r²SCAN run on orthorhombic Co₂Ge(100) surface [Pnma, #62], film thickness 4.9 Å finished: surface energy = 1.12 J/m2